compound	system	theory	remark	result
GaN	Mg_Ga–F_i pair, charge -1, spin 1/2, about Cs symmetry, nucleus: Ga with 4 N at 1.95 to 1.96 Å, 2.7 Å from the atom with the most spin	PBEsol on HSE06 geometries	-	e²qQ/h for ⁶⁹Ga 4.56 MHz; atomic spin population (Voronoi partitioning) 0.001 electrons
pristine (-111) facet of m-ZrO2	surface Zr atom (bonded to 6 O, and to F of the adsorbate; 1.1 Å below the adsorbate-free surface's top heavy atom; one of 3 alike) beside intact adsorbed WF6, at a coverage of 0.75/nm²	HSE06 ΔSCF on r²SCAN+rVV10 geometries	its lab check passed, but had no case like this; at best metastable, as a reacted form is lower; less sure for a transition metal in a compound	ΔBE(Zr 3d5/2) vs. the substrate peak 0.25 eV
fluorinated (-111) facet of m-HfO2 carrying 18.3 F per square nanometre	reaction Hf* + F* + Si(CH3)3(OCH3)(g) → Hf(OCH3)* + SiF(CH3)3(g) at a top Hf atom (originally bonded to 6 F; already out on the surface, 6.3 Å from its lattice site), 1.31 nm² cell of a rebuilt version of the surface	HSE06-D3(BJ)//r²SCAN+rVV10	not checked against measurements; includes a rearrangement of the surface; the surface has many rebuilt forms, and lower ones may exist; the surface is metastable, as it has a lower form	ΔE_uptake of the ligand -0.44 eV
Ga+Gd co-substituted AlN in the zinc blende structure (cation site fractions: Ga 12.5%, Gd 12.5%)	0 GPa, Al36Ga6Gd6N48 quasirandom supercell, single configuration	r²SCAN+rVV10	-	mean atomic charge of Al from Bader analysis 2.48 e; mean atomic charge of Gd from Bader analysis 1.85 e; mean atomic charge of Ga from Bader analysis 1.60 e; mean atomic charge of N from Bader analysis -2.29 e
GaAs	S_As–H_i pair, charge +1, spin 1/2, about C3v symmetry, nucleus: Ga with 4 As at 2.44 to 2.45 Å, 6.78 Å from the atom with the most spin, mean of 3 alike	PBEsol on HSE06 geometries	this charge is never the stable one; the isotropic part lacks core polarization	gallium-69 contact hyperfine constant 46.7 MHz; dipolar hyperfine coupling T(⁶⁹Ga) (A∥ = A_iso + 2T) 3.89 MHz
H2O adsorbed on Al/Cu-terminated η2-CuAl(001) (axes b < c < a)	-	rev-vdW-DF2	-	shortest adsorbate-to-substrate O–Al bond distance 2.01 Å; max. O-H bond length (adsorbate) 0.99 Å
H3O⁺-assisted hydrolysis of Si(OH)3–CH3 (a cluster mimicking low-k organosilica) at the Si–C bond in water	4 additional explicit waters, etchant concentration 1 mol/L, direct mechanism with no adduct formation, alternative to the lowest-energy path located	r²SCAN-D4/SMD//B3LYP-D4	this method missed its lab check; probably too high, as the hydronium must stay beside the bond	Gibbs free energy of activation ΔG‡ at 25 °C for the greatest climb from the reactants or any previously reached minimum 155.6 kJ mol⁻¹
the reaction Si3H8* → SiH3SiHSiH3* + H* on Si-terminated Mo3Si(110) precovered with 14.8 F per nm²	1.35 nm² cell	rev-vdW-DF2	the surface itself rearranges; counts from the reactant's rearranged layer; may include a further rebuilding of the surface	d(Si–H) at the transition state for the bond being cleaved 2.15 Å; imaginary frequency of the transition state (magnitude, rigid slab) 173 cm-1; net atomic Bader charges summed over the adsorbate in the transition state -0.05 e; zero-point energy correction to the forward activation energy 0.00 eV